Simulation summary

Q: What does DD-PBE0 on HSE06 geometries give for interstitial O next to interstitial O in HfO2 (Pca21) (charge -1, spin 1/2, about C1 symmetry, nucleus: O with 1 O at 2.01 Å and 3 Hf at 2.05 to 2.29 Å, part of the defect, 2.01 Å from the atom with the most spin) (remark: this charge is never the stable one; the electron may be partly the host's own)?
A: The ¹⁷O A_iso is -83.2 MHz, the ¹⁷O anisotropic HFCC A_aniso (A∥ = A_iso + 2A_aniso) is -61.2 MHz, the ¹⁷O quadrupolar coupling constant CQ is -6.04 MHz and the Voronoi atomic spin population ρ is 0.368 electrons.